W2C (P-31m) / r2SCAN / mass density: 16.85 g cm⁻³ / energy relative to the most stable decomposition products: 127 meV per atom / cohesive energy Ec: 7.84 eV/atom / DOS at the Fermi level: 0.54 per eV per atom; vs measured: W2C (hexagonal): cohesive energy = 8.44 eV per atom (atomization energy from thermochemical data at 298 K); W2C (phase not stated): density = 17.15 g/cm³ (given as specific gravity)
lanthanum platinum iodide La4Pt2I3 (P-3m1) / HSE06+D3 / mass density: 7.61 g cm⁻³ / energy relative to the most stable decomposition products: 42 meV per atom
Sc-Fe-Hg compound Sc6Fe2Hg (Immm) / r2SCAN / mass density: 5.21 g cm⁻³ / cohesive energy Ec: 3.91 eV/atom / DOS at the Fermi level: 0.92 per eV per atom
nickel silver silicide Ni2AgSi4 (R-3m) / r2SCAN / mass density: 5.64 g cm⁻³ / energy relative to the most stable decomposition products: 56 meV per atom / cohesive energy Ec: 4.64 eV/atom / DOS at the Fermi level: 0.22 per eV per atom
Cl4N3Sb (P21/c) / r²SCAN+rVV10 / mass density: 2.82 g cm⁻³ / energy relative to the most stable decomposition products: 332 meV per atom / cohesive energy Ec: 3.10 eV/atom
LiNbO3-type magnesium metastannate / r2SCAN / mass density: 5.70 g cm⁻³ / energy relative to the most stable decomposition products: 6 meV per atom / cohesive energy Ec: 5.01 eV/atom
calcium beryllium oxide CaBeO2 (I-42d) / r2SCAN / mass density: 3.33 g cm⁻³ / energy relative to the most stable decomposition products: 187 meV per atom / cohesive energy Ec: 5.80 eV/atom
PdSiS3 (C2/m) / r2SCAN / mass density: 3.00 g cm⁻³ / energy relative to the most stable decomposition products: 52 meV per atom / cohesive energy Ec: 4.12 eV/atom
anosovite-type tantalum(V) nitride / r2SCAN / mass density: 9.95 g cm⁻³ / energy relative to the most stable decomposition products: -114 meV per atom / cohesive energy Ec: 7.25 eV/atom; vs measured: density = 9.85 g/cm³
zirconium gallium carbide Zr3GaC2 (P63/mmc) / r2SCAN / mass density: 6.46 g cm⁻³ / energy relative to the most stable decomposition products: 0 meV per atom / cohesive energy Ec: 6.77 eV/atom / DOS at the Fermi level: 0.24 per eV per atom
Sc2Ti2O7 (C2/m) / PBEsol / mass density: 3.47 g cm⁻³ / energy relative to the most stable decomposition products: 16 meV per atom
tantalum germanide Ta2Ge (Pnma) / r²SCAN+rVV10 / mass density: 14.38 g cm⁻³ / energy relative to the most stable decomposition products: 8 meV per atom / cohesive energy Ec: 7.32 eV/atom / DOS at the Fermi level: 0.33 per eV per atom
barium lanthanum fluoride BaLaF5 (C2/c) / r2SCAN / mass density: 5.33 g cm⁻³ / energy relative to the most stable decomposition products: 30 meV per atom / cohesive energy Ec: 5.83 eV/atom
Ag3BiMg2O6 (R-3c) / r2SCAN / mass density: 6.92 g cm⁻³ / energy relative to the most stable decomposition products: -58 meV per atom / cohesive energy Ec: 4.01 eV/atom
barium gallium oxide Ba4Ga2O7 (P21/c) / r2SCAN / mass density: 5.85 g cm⁻³ / energy relative to the most stable decomposition products: -41 meV per atom / cohesive energy Ec: 5.25 eV/atom
Ca3Mn2WO9 (P21/c) / r²SCAN+U / mass density: 5.40 g cm⁻³ / energy relative to the most stable decomposition products: 21 meV per atom
Tm3Ru (Pnma) / r2SCAN / mass density: 10.14 g cm⁻³ / energy relative to the most stable decomposition products: -16 meV per atom / DOS at the Fermi level: 0.54 per eV per atom
UPd6Cu (P4/mmm) / r2SCAN / mass density: 12.38 g cm⁻³ / energy relative to the most stable decomposition products: 8 meV per atom / cohesive energy Ec: 4.66 eV/atom / DOS at the Fermi level: 0.47 per eV per atom
Zr-Re-Bi compound Zr6ReBi2 (P-62m) / r2SCAN / mass density: 9.32 g cm⁻³ / energy relative to the most stable decomposition products: 5 meV per atom / cohesive energy Ec: 5.50 eV/atom / DOS at the Fermi level: 0.77 per eV per atom
Pr5GeSi2 (I4/mcm) / PBEsol / mass density: 6.60 g cm⁻³ / energy relative to the most stable decomposition products: -11 meV per atom / DOS at the Fermi level: 1.09 per eV per atom
Gd-Zn compound GdZn2 (Fd-3m) / r2SCAN / mass density: 8.35 g cm⁻³ / energy relative to the most stable decomposition products: 57 meV per atom / cohesive energy Ec: 2.67 eV/atom / DOS at the Fermi level: 0.59 per eV per atom
In2(CN2)3 (R-3c) / r²SCAN+rVV10 / mass density: 3.80 g cm⁻³ / energy relative to the most stable decomposition products: 1 meV per atom / cohesive energy Ec: 5.27 eV/atom
HISeSr (P63mc) / r²SCAN+rVV10 / mass density: 3.91 g cm⁻³ / energy relative to the most stable decomposition products: 35 meV per atom / cohesive energy Ec: 3.40 eV/atom
lithium gallium chromium oxide Li4GaCr3O8 (P2/m) / r²SCAN+U / mass density: 4.52 g cm⁻³ / energy relative to the most stable decomposition products: 12 meV per atom
FeAl2O4 (iron aluminate) (I41/amd) / r²SCAN+U / mass density: 4.26 g cm⁻³ / energy relative to the most stable decomposition products: -7 meV per atom; vs measured: FeAl2O4 (spinel, Fd-3m): density = 4.28 g/cm³ (298 K, X-ray)
Dy-Ni-In compound DyNi2In (Pmma) / r²SCAN+rVV10 / mass density: 9.51 g cm⁻³ / energy relative to the most stable decomposition products: -9 meV per atom / DOS at the Fermi level: 0.62 per eV per atom
LiGaSe2 (lithium gallium selenide) (I-42d) / r2SCAN / mass density: 4.17 g cm⁻³ / energy relative to the most stable decomposition products: -83 meV per atom / cohesive energy Ec: 3.43 eV/atom; vs measured: LiGaSe2 (Pna21): density = 4.24 g/cm³ (single crystal, calculated from X-ray cell)
cubic copper nitride / r2SCAN / mass density: 6.25 g cm⁻³ / energy relative to the most stable decomposition products: 242 meV per atom / cohesive energy Ec: 3.88 eV/atom; vs measured: density = 5.84 g/cm³ (298 K)
tetragonal thallium monoselenide / r²SCAN+rVV10 / mass density: 8.29 g cm⁻³ / energy relative to the most stable decomposition products: -23 meV per atom / cohesive energy Ec: 2.88 eV/atom; vs measured: density = 8.15 g/cm³ (tetragonal)
gadolinium indium oxide Gd3InO6 (R-3) / r²SCAN+rVV10 / mass density: 7.59 g cm⁻³ / energy relative to the most stable decomposition products: 8 meV per atom / cohesive energy Ec: 6.55 eV/atom
S4SiTl4 (Cc) / r²SCAN+rVV10 / mass density: 6.65 g cm⁻³ / energy relative to the most stable decomposition products: -28 meV per atom / cohesive energy Ec: 3.56 eV/atom; vs measured: S4SiTl4 (monoclinic): density = 6.59 g/cm³ (calculated from lattice parameters, X-ray)
Y-Au-Sn compound Y2AuSn (Amm2) / PBEsol / mass density: 8.15 g cm⁻³ / energy relative to the most stable decomposition products: 25 meV per atom / DOS at the Fermi level: 0.47 per eV per atom